Computed values

According to r2SCAN, monoclinic CaEu3N2H2 (No. 8) has a formation energy of -0.93 eV per atom.
According to r2SCAN, BaCrNiAs2 (I-4m2) has a formation energy of -0.78 eV per atom.
According to r2SCAN, monoclinic Zr2TiNi2Pd2As4 (No. 6) has a formation energy of -0.83 eV per atom.
According to r2SCAN, hexagonal Sc2Ru3Al (No. 194) has a formation energy of -0.53 eV per atom.
According to r2SCAN, tetragonal MgHfZn (No. 129) has a formation energy of -0.12 eV per atom.
At the r2SCAN level, YAu2InGa (P4/nmm) shows a formation energy of -0.64 eV per atom.
According to r2SCAN, Ta4Ir5Zn (P4/mmm) has a formation energy of -0.59 eV per atom.
At the r2SCAN level, orthorhombic LiCuNpO4 (No. 74) shows a formation energy of -2.30 eV per atom.